DFT results

## rhombohedral Ag3Se3Y (space group R-3)
r2SCAN results
ε_∞: 8.23
ε_ion: 8.89
refractive index: 2.87
linear birefringence: 0.220
below-bandgap Fresnel reflectance: 0.233
electronic dipole polarizability: 28.1 Å³ per formula unit